| crystal | symmetry | system | theory | remark | result |
|---|---|---|---|---|---|
| ordered In$_{0.5}$Al$_{0.5}$P | P$\bar{4}$m2 | ruthenium interstitial defect | r2SCAN | the spin is unsure; a lower state may be missing | number of unpaired electrons in the +2 charge state 0.0; number of unpaired electrons in the +1 charge state 1; number of unpaired electrons in the 0 charge state 2; number of unpaired electrons in the -1 charge state 1; number of unpaired electrons in the -2 charge state 0.0; μ_Ru in the PAW sphere at defect charge state q = +1 0.70 Bohr magnetons |
| intermetallic Al$_{3}$Zr | I4/mmm | self-supporting film (orientation (101), thickness 0.44 nm), D0₂₃, 9 atomic layers, symmetric Al termination, cleaved 0.49 Å above the next Al plane, 300 K, transport along [1$\bar{1}$$\bar{1}$] | PBEsol on rescaled r2SCAN geometries | not checked against measurements; the relaxation wasn't fully converged; functionals differ widely on its moments | width-normalized ballistic conductance 3.21 G₀/nm; Sharvin conductance per unit area 0.569 ×10¹⁵ S/m²; bulk-normalized ballistic conductance per area 1.81; CRTA conductivity divided by the bulk value at identical τ 0.801 |
| the gas-phase protolysis Pt(CH2CHCH2)2 + CH3SH → Pt(CH2CHCH2)(CH3S) + CH3CHCH2 | - | - | ωB97M-V//ωB97X-D3(BJ) | this method missed its lab check on transition metals' reaction enthalpies | reaction enthalpy ΔH$_{r}$ (298 K) -1.6 kJ/mol; free enthalpy of reaction Δ$_{r}$G at 100 °C and 1 bar -14.5 kJ/mol; free enthalpy of reaction Δ$_{r}$G at 200 °C and 1 bar -16.8 kJ/mol; free enthalpy of reaction Δ$_{r}$G at 300 °C and 1 bar -19.0 kJ/mol; free enthalpy of reaction Δ$_{r}$G at 400 °C and 1 bar -20.9 kJ/mol |
| the gas-phase ligand exchange Rh(C2H4)2(acac) + AlCl3 → Rh(C2H4)2Cl + Al(acac)Cl2 | - | acac: acetylacetonate | ωB97X-D3(BJ) | - | reaction entropy ΔS$_{r}$ (298 K, 1 bar) 17.6 J/(mol K); ZPE correction to ΔH$_{rxn}$ -0.2 kJ/mol |
| amorphous Al2O3 on amorphous InGa3Zn2O8 | - | Al atom (bonded to 4 O at 1.73 to 1.86 Å; 1.9 Å from the defect's centre; 0.2 Å into the amorphous InGa3Zn2O8 from the interface) at N on O's site with added H (charge +4; spin moment 2 μB; 0.4 Å into the amorphous InGa3Zn2O8 from the interface) in a stack | r2SCAN ΔSCF on HSE06 geometries | atoms' shifts narrowly missed their lab check; one small model of the interface; the mean of any spin-split line; includes a wider rearrangement of the stack; an unsure alignment; the frozen core made Al's shifts 12% off in test molecules; includes this model's interface dipole | Al 2p CLS vs. mean BE inside defect-free a-Al$_{2}$O$_{3}$ 0.22 eV |
| MgSiO$_{3}$ with an amorphous structure | - | one H2O molecule, lowest-energy interstitial site of one cell, centre 2.45 Å from the nearest pristine host atom, shortest contact with the host H···O 1.81 Å | r2SCAN on r2SCAN+rVV10 geometries | not checked against measurements; a learned potential made the glass; bonds of the glass change; for the intact gas, which may also react with the glass | gas insertion energy E$_{ins}$ (w.r.t. the free gas, negative for binding) -1.34 eV |
| wurtzite AlN | P63mc | B on Al's site next to C on N's site, charge +2, spin 1/2, about Cs symmetry | r2SCAN on HSE06 geometries | - | integrated spin density summed over all Al sites 0.14 electrons; integrated spin density summed over all B sites -0.01 electrons; integrated spin density summed over all C sites 0.63 electrons; integrated spin density summed over all N sites 0.24 electrons |
| stibnite Sb2S3 | Pnma | interstitial O | r2SCAN+rVV10 with HSE06 band edges | a lower state may be missing; unreliable, as a larger cell changes the relaxation energy greatly | E$_{rel}$ (e⁻ capture at q = +4) 0.24 eV; average phonon energy for electron capture in charge state +4 33 meV |